Computed values

When CsMg$_2$Cd$_2$P$_3$ (#99) is calculated with DFT (PBEsol) (remark: doubtful), the average high-frequency dielectric constant is 8.554, the isotropic average of the lattice thermal conductivity tensor at room temperature is 1.449 W/m·K, the phonon thermal conductivity perpendicular to the c-axis at room temperature is 1.912 W/m·K, the κ$_L$ along the c axis at room temperature is 0.521 W/m·K, the average lattice thermal conductivity of the isotopically pure crystal at room temperature is 1.468 W/m·K and the isotropically averaged refractive index n(λ → ∞) is 2.925. When AuSbS$_2$ (#2) is calculated with DFT (PBEsol) (remark: doubtful), the average high-frequency dielectric constant is 10.45 and the isotropically averaged refractive index n(λ → ∞) is 3.232. When SbAsN$_6$ (#146) (under uniaxial strain of +1% in the [11$\bar{2}$0] direction) is calculated with r2SCAN meta-GGA (remark: doubtful), the average high-frequency dielectric constant is 8.948 and the isotropically averaged refractive index n(λ → ∞) is 2.991. When SrBi$_2$O$_6$ (#162) is calculated with r2SCAN meta-GGA, the average high-frequency dielectric constant is 4.052 and the isotropically averaged refractive index n(λ → ∞) is 2.013.